First-principles data

formula  symmetry  system  theory  remark  result
P at the Ir Σ3 (112)[1-10] symmetric tilt GB (fcc)  -  substituting on the most open Ir site, one solute atom per 0.72 nm²  r2SCAN  this method missed its lab check; the solute relaxes over 1 Å off that site  E_seg vs. substitutional solute in bulk Ir (E_seg < 0: segregation favored) -1.13 eV
amorphous mixed oxide of indium, gallium and zinc in the atomic proportions 1:3:2  -  O atom (neighbours Zn at 1.90 Å (which has 4 O), Ga at 1.91 Å (4 O), Ga at 1.93 Å (4 O); 1.77 Å from the defect) at an O vacancy (charge +1; the missing O was bonded to 2 Ga and 1 Zn; nearest metals Ga at 1.7 Å, Ga at 1.7 Å, Zn at 2.6 Å, Ga at 3.3 Å and Zn at 3.5 Å)  r2SCAN  a learned potential made the glass; this form is never the stable one in HSE06  atomic s spin population ρs in the PAW sphere 0.010 electrons; p-electron spin moment of the atom within its PAW sphere 0.053 electrons
Si(100)-2×1 saturated with one OH and one H per dimer (OH groups aligned on one side of the row)  -  gain peak (mostly the symmetric C-H stretch of CH3 bonded to N) in the infrared difference spectrum (after less before, reacting groups only, field normal to the surface, 20 cm-1 line width) of the step O-H* + Hf(NEtMe)4 → O-Hf(NEtMe)3* + HNEtMe, 1.2 nm² cell  r2SCAN+rVV10  the product may have lower forms  harmonic frequency ω 2942 cm⁻¹
the aqueous cleavage of the Zr-N bond of ZrF3-NHZr(OH)3 (a cluster model of the oxidised surface of a nitride of Zr) by HF2⁻  -  3 further explicit waters, etchant at 1 mol/L, an alternative to the lowest path found, a path on which the metal first binds the new group  ωB97M-V/C-PCM//B3LYP-D4  this method missed its lab check; the metal has fewer neighbors than in many solids, so may react far more easily than its film; the metal may hold too few waters; ωB97M-V's barriers on metals are below measured ones; forms with a further bridge, which can be much lower, were left out  ΔG‡ at 25 °C (maximum rise in G from the reactants or any prior minimum) 103.5 kJ/mol
Al3Sc  Pm-3m, #221  chromium on a scandium site at a coherent twin boundary (CTB) on (111)  r2SCAN  -  Bader charge of Cr at the site nearest the fault plane 0.20 e; shortest interatomic distance from Cr at the site adjacent to the fault plane (closest site) 2.813 Å; Bader charge on Cr in the bulk-like region far from the fault 0.20 e; distance between Cr and its closest neighboring atom, far from the fault 2.828 Å; V_rel (far from the fault) -6.6 Å³
amorphous Al2O3 with 7.2 OH/nm²  -  Mo(CO)6 adsorbed on a full inhibitor layer of HCOOH (bound by HCOOH + OH* → CHO2* + H2O; 4.5 per nm²), less one molecule per cell,, 1.11 nm² cell  rev-vdW-DF2//r2SCAN+rVV10  not checked against measurements; one patch of a glass that a learned potential made; the slab has a lower form  energy of molecular adsorption, with negative values meaning bound -0.48 eV
Bi-doped brookite TiO2 (2 Bi on Ti sites and 1 oxygen vacancy per 16 f.u.)  -  lowest arrangement found, stress-free  PBEsol  the same calculation in r2SCAN+rVV10 missed its lab check; the rutile cell can't hold a distortion that may lower it; these methods wrongly put other TiO2 phases below rutile; the brookite cell's phonons weren't tested  total energy with respect to the rutile phase -65.1 meV per formula unit
gas-phase formation of Ru(SiH3)Cl(CO)3 and SiH3Cl from RuCl2(CO)3 and Si2H6 by silylation  -  -  PW6B95-D3(BJ)//ωB97X-D3(BJ)  not checked against measurements  ΔH of reaction at 298 K -121.2 kJ/mol